Calculated properties

crystal & symmetry & case & method & remark & CBM effective mass [mₑ] & expt. \\
\hline
C8H6O4S2W & P-1 & 3 GPa & rVV10 & doubtful: the cell isn't fully relaxed & 3.41 & - \\
SrTaF7 & P21/m & - & r2SCAN & doubtful & 6.22 & - \\
C10H18Br2N4S2Sn & P-1 & +2.4% uniaxial strain along [010], other dimensions held & optB88-vdW & doubtful: the cells may differ in a second way, such as a distortion that only some of them made, so their differences needn't come from the stated change & 4.08 & - \\
SnCl3Br & Pmn2_1 & 0.5 GPa & HSE06+D3 & - & 0.78 & - \\
Ba2AuSe2Br & R-3m & - & LDA & - & 0.51 & - \\
C4H8N10O8 & P-1 & - & r2SCAN+D3(BJ) & doubtful & 4.38 & - \\
LuGaB2O6 & R-3 & +3% biaxial strain in the (0001) plane & MVS & - & 0.54 & - \\
MgLu2SiSe6 & R-3 & - & PBEsol & doubtful & 0.18 & - \\
Kr & Im-3m & - & PBEsol+D3(BJ) & - & 0.47 & Kr (solid, Fm-3m): electron mass = 0.5 m_e (from Wannier series of methyl iodide impurity, impurity absorption spectra) \\
Bi2Se2S & R3m & - & LDA & doubtful: the gap is so narrow that the bands may be inverted & 0.20 & - \\
Ti3Pt2NiSi3 & P3m1 & - & SCAN & - & 1.88 & - \\
AgPbSeF & P4/nmm & +1% biaxial strain in the (001) plane & r2SCAN & doubtful: two programs disagree under PBEsol & 0.76 & - \\
CsPbBr3 & P4/mbm & (001) in-plane biaxial strain of +2.4%, no out-of-plane cell relaxation & r2SCAN & - & 0.25 & - \\
15R-SiC & - & under +1.5% shear between [11-20] and [1-100] & GFN1-xTB (tight binding) & doubtful & 0.56 & unstrained SiC (15R, R3m): electron mass = 1 m_e \\
C10H10Cl2HgN6O2 & P-1 & - & rVV10 & doubtful & 4.64 & - \\
ScIn2GaN4 & Cmmm & - & HLE16 & - & 0.15 & - \\
Pb3MoO6 & C2/m & - & HSE06 & - & 0.66 & - \\
Ag3P11 & Cm & at 1.5 GPa & revTPSS & - & 0.46 & - \\
C6H6N2O2Te & P-1 & - & r2SCAN+D3(BJ) & - & 2.14 & - \\
MgSnN2 & R-3m & - & HSE06 & - & 0.20 & - \\
C6H4BrNO3 & P2_1/c & 3 GPa & r2SCAN+D3(BJ) & - & 1.45 & - \\
SrCaSnPbTe4 & P2/m & - & GLLB-SC & - & 0.23 & - \\
LaYSiN2O2 & P3m1 & - & r2SCAN & - & 0.48 & - \\
GaAl4P2As3 & R3m & under +1.8% shear between [11-20] and [0001] & PBEsol & doubtful & 0.34 & - \\
CoMn2TiO6 & R3 & - & r2SCAN & doubtful & 2.59 & - \\
MgCdMn2Te4 & R3m & - & r2SCAN & not the ground state; doubtful & 3.84 & - \\
B4 MgSe & - & [11-20] axis strained uniaxially by -2.25% & PBEsol & - & 0.19 & - \\
Hg4Se3S & Cc & - & r2SCAN+D3(BJ) & - & 0.30 & - \\
Nb2Sn3S10 & C2/m & under +4.5% shear between [010] and [100] & optB88-vdW & - & 0.96 & - \\
CHF3 & P63 & at 3 GPa & HSE06+D3 & - & 3.65 & - \\
K2Se5 & C2/m & 1 GPa & PBEsol & - & 0.21 & - \\
monoclinic fergusonite LuNbO4 & - & [010] axis strained uniaxially by +2% & r2SCAN+SOC & - & 1.81 & - \\